| Formula | Space group | Theory | Bulk modulus B$_0$ [GPa] |
|---|---|---|---|
| tetragonal Al4NiIrRu4 | P4mm | SevenNet-0 (machine-learned potential) | 205 |
| Ta$_2$NbSbO$_{10}$ | Pm | PBEsol | 25 |
| NaLi$_2$WO$_3$F$_3$ | R3 | PBEsol | 54 |
| YCu$_3$P$_2$ | C2/m | PBEsol | 107 |
| Ta5Pd | P-1 | SevenNet-0 (machine-learned potential) | 200 |
| MgLaAg$_2$ | P6$_3$/mmc | PET-OMat-S (machine-learned potential) | 54 |
| Fe$_{12}$Co$_3$Ni | Pm-3m | LDA | 228 |
| RuCo8 | I4/mmm | MACE-MPA-0 (machine-learned potential) | 201 |
| W$_4$Mo$_2$C$_3$ | Cm | MACE-MPA-0 (machine-learned potential) | 360 |
| CsRbPb$_2$Bi$_2$ | Imm2 | PET-OMAD-S (machine-learned potential) | 9 |
| CsRbInBiI$_6$ | R3 | PBEsol | 13 |
| RbAuO | I4/mmm | optB88-vdW | 37 |